First-principles data

Formula; System; Functional; Remark; Quadrupole coupling C_Q of ²H [MHz]; Field-gradient asymmetry η
amorphous InGaZnO4 (cooled at 270 K/ps); "H atom (neighbours In at 1.85 Å (which has 4 O), Ga at 1.93 Å (4 O); nearest O at 2.53 and 2.58 Å) at an O vacancy holding one H (charge -1; as H on metal; the missing O was bonded to 2 In and 1 Ga; nearest metals Ga at 1.6 Å, In at 2.1 Å, In at 2.7 Å, Ga at 3.5 Å and Ga at 3.6 Å)"; HSE06 on r2SCAN geometries; "such values missed their lab check, which had only other elements; a learned potential made the glass; it may ionize in a larger cell; metals trap two of the electrons, and in HSE06 such forms are almost never as stable as charge +1"; 0.052; 0.27